First-principles data

Pb2Zr3Se8 in C2/m / r²SCAN+rVV10 / volume: 28.4 Å³/atom
K2LiTiAs2 in Ibam / r²SCAN+rVV10 / mean Bader basin volume (K): 23.0 Å³ / mean Bader basin volume (Li): 4.0 Å³ / mean Bader basin volume (Ti): 12.9 Å³ / mean Bader basin volume (As): 44.1 Å³